Formula  Space group  System  Functional  Remark  Result
NiAl  Pm-3m  glide by [001] on the (110) slip plane, ε∥ = −2% (biaxial, in-plane, tension positive)  r2SCAN meta-GGA  -  slip vector magnitude 2.807 Å
clean (110) facet of W  -  Mo(CO)6 adsorbed on a full inhibitor layer of 1,3-dimethylimidazol-2-ylidene (bound by IMe → C5H7N2* + ½ H2; 3.4 per nm²), surface cell area 1.48 nm²  r²SCAN+rVV10  not checked against measurements  energy of molecular adsorption, with negative values meaning bound -0.55 eV
monoclinic HfO2  P21/c  C on O's site next to Sn on Hf's site, charge +2, at a 3-fold site of O, C1 symmetry, local vibrational mode: the highest of 3  RPBE at r²SCAN's lattice  its lab check passed, but had no case like this  harmonic frequency ω 1089 cm^-1
Al  Fm-3m  Mo-O pair (Mo on Al's site and interstitial O), 108-site supercell, 2.19 Å apart, sharing no host neighbours, O beside 3 Al  PBEsol on rescaled r²SCAN geometries  not checked against measurements; takes r2SCAN's k-mesh correction, which is too large for this functional  binding energy of the complex (positive if association is favoured) -0.633 eV
BaPd4B  Pnma  r2SCAN structure, axes b < a < c  LAK  -  average Fermi velocity 5.03 ×10⁵ m/s
low-density non-crystalline InGaZnO4 (mass density 5.24 g/cm³)  -  O atom (bonded to 2 Ga and 1 Zn; 3.06 Å from the defect) at interstitial H (charge -1; as a hydroxyl; nearest metals Zn at 2.4 Å, In at 2.7 Å, Zn at 2.8 Å, In at 2.9 Å and In at 2.9 Å)  r2SCAN meta-GGA  not checked against measurements; a learned potential made the glass; it may ionize in a larger cell; metals trap two of the electrons, and in HSE06 such forms are almost never as stable as charge +1; without the cell's charged background, about 0.2 eV higher per unit of positive charge; with the core hole its sign may differ  initial-state O 1s binding energy relative to the average for oxygen in the defect-free film 0.19 eV; ΔEB(O 1s, initial state) with respect to the same site in the defect-free cell -0.05 eV
H in place of O at the 180° domain wall on (010) in polar orthorhombic (Pca21) HfO2  -  with the tetragonal pattern kept and the polar layers in register, charge +1, defect at (0.25, 0.75, 0.25) of the non-polar parent's cell, 3-fold O site, one defect per 53 Å² of wall, wall moving with oxygen staying in its cation tetrahedron  LDA on r²SCAN+rVV10 geometries  not checked against measurements; uncorrected for its images' field, which can attract the wall  energy barrier for the domain wall to step through the defect in the easier direction 0.079 eV; activation energy of the single wall step that crosses the defect, taken in the harder direction 0.079 eV; largest overall uphill energy for the domain wall to get past the defect, easier of the two directions 0.255 eV; highest overall energy barrier for domain-wall motion past the defect in the harder direction 0.255 eV
O-covered Mo(110) (0.50 ML, threefold sites, 2×1)  -  reacted F2 (split into 2 × F (on Mo)), adsorption density 0.89 nm⁻²  r²SCAN on r²SCAN+rVV10 geometries  other products may be lower  work function Φ of the adsorbate/substrate system 5.42 eV
Ta  Im-3m  freestanding 2.34 nm thick membrane with (110) surface orientation, made, number of atomic layers: 10, T: 300 K, transport axis: [001]  PBEsol on rescaled r²SCAN geometries  not checked against measurements  ballistic conductance per unit width 51.5 G₀/nm; ballistic electrical conductance divided by cross-section area 1.72 ×10¹⁵ S/m²; area-normalized ballistic conductance relative to bulk 0.929; conductivity relative to bulk at the same constant relaxation time 0.828
an adatom of Mg on free-standing monolayer h-BN  -  -  rev-vdW-DF2  the conduction band edge is a weakly bound state; such values missed their lab check  (0/+) charge transition level below the CBM 4.02 eV
gas-phase dissociative ionization e⁻ + AlMeBr2 → AlBr2 + CH3⁺ + 2 e⁻  -  -  r²SCAN-D4//ωB97X-D3(BJ)  not checked against measurements  thermochemical onset at 0 K 13.37 eV
interstitial H near the interface of orthorhombic Hf0.5Zr0.5O2(100) on amorphous SiO2  -  0.9 Å into the amorphous SiO2 from interface 1, bonded to 1 O at charge +1, bonded to 1 Si at charge -1  TASK  one site in one model; the H stays a proton, with its electrons on the stack's own atoms; the same calculation in HSE06 missed its lab check  effective correlation energy U_eff at charge state 0 -3.63 eV
alpha-quartz SiO2  P3221  N replacing O, charge 0, spin 1/2, about C1 symmetry, nucleus: Si with 3 O at 1.61 to 1.62 Å and 1 N at 1.70 Å, 1.7 Å from the atom with the most spin, mean of 2 alike  DD-PBE0 on HSE06 geometries  -  local spin population from Voronoi analysis 0.009 electrons
CCHCCHO* dissociation to CCHCCO* + H* at the (10-15) surface of ruthenium  -  -  optB88-vdW//rev-vdW-DF2  the same calculation in rev-vdW-DF2 missed its lab check  forward barrier Ea,fwd, referenced to the adsorbed reactant 1.09 eV
gas-phase reaction MoF3 → MoF2 + F  -  -  a collision-limit estimate on ωB97M-V//PBE0-D3(BJ) with Lindemann falloff  not checked against measurements  lg(k_upper / s⁻¹) at 300 °C, 100 Pa of N2 -34.0
hydrogenated amorphous silicon nitride (a-SiN:H, 20 at.% H, Si44N62H26 supercell)  -  one NO molecule, at the migration bottleneck of one model cell, inside a ring containing 9 Si and 9 N, centre 1.69 Å from the nearest atom of the guest-free glass, minimum guest–host distance 1.93 Å (O–H)  r²SCAN on r²SCAN+rVV10 geometries  not checked against measurements; the glass is a bond-switching model; the search can miss sites where the gas takes an electron or reacts; for the intact gas, which may also react with the glass; a lower site may be missing  Ea for diffusion (highest transition state on the easiest route through the glass vs. the most stable site) 1.00 eV